Computed values

When Sr2As (space group I4/mmm) is calculated with PBEsol, the largest normal-mode wavenumber at the simulation cell's Brillouin-zone center is 166.8 cm-1.
When AlHf2Ni (space group Pmm2) is calculated with PET-OMat-S (machine-learned potential) (remark: without LO-TO splitting), the top zone-centre optical mode is 332 cm-1.